- Cd₆Mg₂S₅Se₃ in P3m1, in the unit cell of Mg₂Zn₆S₅Se₃: PBEsol average electron effective mass 0.15 mₑ
- wurtzite AlP in P63mc, -2.25% biaxial strain in the (0001) plane, other dimensions held: HSE06 calculated bandgap 2.7 eV [experimental value: unstrained AlP (phase not stated): band gap 2.5 eV (indirect, at low temperature)]
- Co-Pt-Cu compound Co₄PtCu in P6̄: WC DOS near EF (about ±0.2 eV) 0.894 states/eV per atom, spin polarisation near the Fermi level -66.58 %, maximum local spin moment 1.737 μB
- Al₆N₅As in R3, (0001)-plane biaxial strain: +1%, cell clamped out of plane: PBEsol hole eff. mass (directional harmonic avg.) 0.754 mₑ, E_strain 2.934 meV per atom, half-trace of the in-plane stress tensor (compression negative) 3.916 GPa